RPBE with the computational hydrogen electrode predicts that the Au-terminated Au/Rh bilayer on Ir(111) at an imposed strain ε = +2% has an ORR overpotential η<sub>ORR</sub> of 0.846 V.

r²SCAN+rVV10 gives Hg<sub>3</sub>MoO<sub>6</sub> in #148 a formation energy per atom of -0.90 eV per atom.